Computed values

crystal & symmetry & system & theory & remark & result \\
\hline
Mn₂NiCo & C2/m, monoclinic & 7.5 GPa & PBEsol & - & volume 9.9 Å³/atom \\
ordered Sn₀.₇₅Si₀.₂₅O₂ & C2/m, monoclinic & +0.5% (001) biaxial strain & PBEsol & - & volume 11.0 Å³/atom \\
HfMo2 & Fd-3m & - & r2SCAN & - & density of states within about 0.2 eV of the Fermi level 0.489 states/eV per atom \\
TiNbAlC & P3̄m1, trigonal & - & PBEsol & - & density of states within about 0.4 eV of the Fermi level 0.343 states/eV per atom \\
Pt₂HgTe₃ & P3̄m1, trigonal & -2% (0001) biaxial strain & LDA & - & density of states within about 0.4 eV of the Fermi level 0.230 states/eV per atom \\
NbZr2O6 & P-3m1 & - & r2SCAN & - & density of states within about 0.2 eV of the Fermi level 0.672 states/eV per atom \\
TaW₂Co₂ & I4/mmm, tetragonal & - & LDA & - & calculated band gap 0.00 eV \\
MoSSe & P6̄m2, hexagonal & - & GFN1-xTB (tight binding) & doubtful: it relaxed to a cell whose proportions differ from the given one's by over 8% & lowest optical phonon at the zone centre (negative if imaginary) 19.44 cm⁻¹ \\